r²SCAN+rVV10 run on non-crystalline Y2Si2O7, one triplet O2 molecule, guest at the transition state in a single cell's bottleneck, centred 1.75 Å from the closest atom of the undisturbed network, shortest nonbonded contact O···O = 2.23 Å (remark: a learned potential made the glass; bonds of the glass change; the search can miss sites where the gas takes an electron or reacts; what the saddle joins is unconfirmed; the barrier is only a lower bound for its path; the gas is partly an ion, which semilocal DFT favours; some of the gas's spin passes to the glass; one of the path's saddles is unconfirmed, so the barrier may be too low; a lower path may be missing) finished: highest harmonic vibrational wavenumber of the guest in the rigid glass = 1330 cm^-1, ω_harm of the guest (2nd highest mode, fixed host) = 390 cm^-1, harmonic wavenumber ν̃ of the 3rd highest guest mode in a rigid glass matrix = 320 cm^-1, 4th highest harmonic normal-mode frequency of the gas species with the glass network fixed = 240 cm^-1, 5th highest harmonic normal-mode frequency of the gas species with the glass network fixed = 160 cm^-1
r²SCAN+rVV10 run on amorphous Sc2O3, one Ar atom, at one cell's lowest site, centred 2.08 Å from the nearest atom of the undisturbed glass, closest contact Ar to O 2.66 Å, at rest (remark: a learned potential made the glass; bonds of the glass change) finished: highest harmonic vibrational wavenumber of the guest in the rigid glass = 210 cm^-1, ω_harm of the guest (2nd highest mode, fixed host) = 180 cm^-1, harmonic wavenumber ν̃ of the 3rd highest guest mode in a rigid glass matrix = 150 cm^-1
r²SCAN+rVV10 run on amorphous SiO_x (x = 1.75) in a supercell of composition Si40O70, one triplet O2 molecule, at rest in the lowest-energy site of one cell, centered 3.19 Å from the nearest atom of the pristine glass, shortest O–O contact 3.10 Å (remark: the glass is a bond-switching model; the search can miss sites where the gas takes an electron or reacts) finished: highest harmonic vibrational wavenumber of the guest in the rigid glass = 1630 cm^-1, ω_harm of the guest (2nd highest mode, fixed host) = 100 cm^-1, harmonic wavenumber ν̃ of the 3rd highest guest mode in a rigid glass matrix = 80 cm^-1, 4th highest harmonic normal-mode frequency of the gas species with the glass network fixed = 60 cm^-1, 5th highest harmonic normal-mode frequency of the gas species with the glass network fixed = 50 cm^-1, 6th highest harmonic normal-mode frequency of the gas species with the glass network fixed = 40 cm^-1
r²SCAN+rVV10 run on amorphous Si52N56H16 (a model of Si-rich SiN:H at 13 at.% H concentration), one H2 molecule, at rest in the lowest-energy site of one cell, centered 2.73 Å from the nearest atom of the pristine glass, shortest H–H contact 2.65 Å (remark: the glass is a bond-switching model) finished: highest harmonic vibrational wavenumber of the guest in the rigid glass = 4330 cm^-1, ω_harm of the guest (2nd highest mode, fixed host) = 270 cm^-1, harmonic wavenumber ν̃ of the 3rd highest guest mode in a rigid glass matrix = 250 cm^-1, 4th highest harmonic normal-mode frequency of the gas species with the glass network fixed = 200 cm^-1, 5th highest harmonic normal-mode frequency of the gas species with the glass network fixed = 170 cm^-1
r²SCAN+rVV10 run on non-crystalline HfAl2O5, one Ne atom, static geometry at the minimum-energy site of one simulation cell, centre 2.23 Å from the closest atom of the guest-free glass, closest contact Ne···O = 2.37 Å (remark: a learned potential made the glass) finished: highest harmonic vibrational wavenumber of the guest in the rigid glass = 270 cm^-1, ω_harm of the guest (2nd highest mode, fixed host) = 200 cm^-1, harmonic wavenumber ν̃ of the 3rd highest guest mode in a rigid glass matrix = 170 cm^-1
r²SCAN+rVV10 run on non-crystalline MgSiO3, one N2 molecule, static geometry at the minimum-energy site of one simulation cell, centre 2.5 Å from the closest atom of the guest-free glass, closest contact N···Mg = 2.44 Å (remark: a learned potential made the glass; bonds of the glass change) finished: highest harmonic vibrational wavenumber of the guest in the rigid glass = 2480 cm^-1, ω_harm of the guest (2nd highest mode, fixed host) = 230 cm^-1, harmonic wavenumber ν̃ of the 3rd highest guest mode in a rigid glass matrix = 210 cm^-1, 4th highest harmonic normal-mode frequency of the gas species with the glass network fixed = 190 cm^-1, 5th highest harmonic normal-mode frequency of the gas species with the glass network fixed = 140 cm^-1, 6th highest harmonic normal-mode frequency of the gas species with the glass network fixed = 110 cm^-1
r²SCAN+rVV10 run on non-crystalline Al3O3N, one N2 molecule, at one cell's bottleneck, in a ring of 6 Al, 1 N and 5 O atoms, centred 0.91 Å from the nearest atom of the undisturbed glass, closest contact N to Al 2.17 Å, at the transition state (remark: a learned potential made the glass; bonds of the glass change; for the intact gas, which may also react with the glass) finished: highest harmonic vibrational wavenumber of the guest in the rigid glass = 2380 cm^-1, ω_harm of the guest (2nd highest mode, fixed host) = 410 cm^-1, harmonic wavenumber ν̃ of the 3rd highest guest mode in a rigid glass matrix = 380 cm^-1, 4th highest harmonic normal-mode frequency of the gas species with the glass network fixed = 290 cm^-1, 5th highest harmonic normal-mode frequency of the gas species with the glass network fixed = 270 cm^-1
r²SCAN+rVV10 run on non-crystalline As2Se3, one CH4 molecule, at the transition state in the bottleneck of one simulation cell, centered 2.43 Å from the nearest atom of the unperturbed glass, shortest contact H···Se 2.44 Å (remark: a learned potential made the glass; a lower path may be missing) finished: 13th highest harmonic normal-mode frequency of the gas species with the glass network fixed = 200 cm^-1, 14th highest harmonic normal-mode frequency of the gas species with the glass network fixed = 180 cm^-1
r²SCAN+rVV10 run on non-crystalline Na2Si2O5, one H2O molecule, static geometry at the minimum-energy site of one simulation cell, centre 0.79 Å from the closest atom of the guest-free glass, closest contact H···O = 1.51 Å (remark: a learned potential made the glass; bonds of the glass change; for the intact gas, which may also react with the glass) finished: highest harmonic vibrational wavenumber of the guest in the rigid glass = 3400 cm^-1, ω_harm of the guest (2nd highest mode, fixed host) = 2630 cm^-1, harmonic wavenumber ν̃ of the 3rd highest guest mode in a rigid glass matrix = 1650 cm^-1, 4th highest harmonic normal-mode frequency of the gas species with the glass network fixed = 1100 cm^-1, 5th highest harmonic normal-mode frequency of the gas species with the glass network fixed = 860 cm^-1, 6th highest harmonic normal-mode frequency of the gas species with the glass network fixed = 760 cm^-1
r²SCAN+rVV10 run on non-crystalline Hf2Si2O5N2, one He atom, static geometry at the minimum-energy site of one simulation cell, centre 2.69 Å from the closest atom of the guest-free glass, closest contact He···O = 2.70 Å (remark: a learned potential made the glass) finished: highest harmonic vibrational wavenumber of the guest in the rigid glass = 210 cm^-1, ω_harm of the guest (2nd highest mode, fixed host) = 150 cm^-1, harmonic wavenumber ν̃ of the 3rd highest guest mode in a rigid glass matrix = 120 cm^-1
r²SCAN+rVV10 run on amorphous Ga2O3, one Kr atom, at one cell's bottleneck, in a ring of 6 Ga and 6 O atoms, centred 1.69 Å from the nearest atom of the undisturbed glass, closest contact Kr to O 2.55 Å, at the transition state (remark: a learned potential made the glass; bonds of the glass change) finished: highest harmonic vibrational wavenumber of the guest in the rigid glass = 210 cm^-1, ω_harm of the guest (2nd highest mode, fixed host) = 160 cm^-1
r²SCAN+rVV10 run on amorphous LaAlO3, one N2 molecule, at one cell's lowest site, centred 1.9 Å from the nearest atom of the undisturbed glass, closest contact N to O 2.63 Å, at rest (remark: a learned potential made the glass; bonds of the glass change) finished: highest harmonic vibrational wavenumber of the guest in the rigid glass = 2470 cm^-1, ω_harm of the guest (2nd highest mode, fixed host) = 230 cm^-1, harmonic wavenumber ν̃ of the 3rd highest guest mode in a rigid glass matrix = 210 cm^-1, 4th highest harmonic normal-mode frequency of the gas species with the glass network fixed = 200 cm^-1, 5th highest harmonic normal-mode frequency of the gas species with the glass network fixed = 160 cm^-1, 6th highest harmonic normal-mode frequency of the gas species with the glass network fixed = 120 cm^-1
r²SCAN+rVV10 run on borosilicate glass with four B to 15 Si (modelled as Si30B8O72), one H2O molecule, at one cell's bottleneck, in a ring of 6 Si, 4 B and 10 O atoms, centred 1.55 Å from the nearest atom of the undisturbed glass, closest contact H to O 1.86 Å, at the transition state (remark: the glass is a bond-switching model; a lower path may be missing) finished: highest harmonic vibrational wavenumber of the guest in the rigid glass = 3780 cm^-1, ω_harm of the guest (2nd highest mode, fixed host) = 3670 cm^-1, harmonic wavenumber ν̃ of the 3rd highest guest mode in a rigid glass matrix = 1620 cm^-1, 4th highest harmonic normal-mode frequency of the gas species with the glass network fixed = 610 cm^-1, 5th highest harmonic normal-mode frequency of the gas species with the glass network fixed = 420 cm^-1, 6th highest harmonic normal-mode frequency of the gas species with the glass network fixed = 310 cm^-1